First-principles data

When an ultrathin sheet of InTe is calculated with HSE06@PBE, the ionization potential is 5.76 eV.
We ran PBEsol+U on an ultrathin sheet of PuI3 and found that its ionization potential is 5.81 eV.
When a sheet of HfSn2Se6 (on the lattice of HfSn2S6) is calculated with r²SCAN, the ionization potential is 5.84 eV.
We ran r²SCAN on an ultrathin sheet of Sn3S4Se2 and found that its ionization potential is 6.52 eV.
We ran GGA-PBEsol on an ultrathin sheet of InSbSiTe4 (same cell size and shape as InSbGeTe4) (remark: doubtful) and found that its ionization potential is 4.55 eV.
We ran MS2 on an ultrathin sheet of MgI2 and found that its ionization potential is 6.74 eV.
We ran r²SCAN on an ultrathin sheet of HfZrTi2Se8 (-0.5% in-plane uniaxial strain perpendicular to the shortest lattice vector) and found that its ionization potential is 5.62 eV.
We ran GGA-PBEsol on a sheet of Sn2SeTe (-2.4% biaxial strain in its plane) and found that its ionization potential is 3.79 eV.
We ran GGA-PBEsol on an ultrathin sheet of SnSe (ε_biax = +1.5% in plane) and found that its ionization potential is 4.39 eV.
We ran r²SCAN on an ultrathin sheet of As2Se3 (ε_biax = +2.4% in plane) and found that its ionization potential is 5.40 eV.
We ran GGA-PBEsol on a sheet of ZrSe2 and found that its ionization potential is 5.53 eV.
When an ultrathin sheet of SnMoS4 (ε_biax = +3.2% in plane) is calculated with LDA, the ionization potential is 6.39 eV.
We ran r²SCAN on an ultrathin sheet of InSe and found that its ionization potential is 6.22 eV.
We ran HSE06@PBE on an ultrathin sheet of PbI2 (ε_biax = -1% in plane) and found that its ionization potential is 6.82 eV.
We ran GGA-PBEsol on a sheet of ZrNI and found that its ionization potential is 5.78 eV.
When an ultrathin sheet of CdSn5O6 (ε_biax = -0.8% in plane) is calculated with WC (remark: doubtful), the ionization potential is 4.67 eV.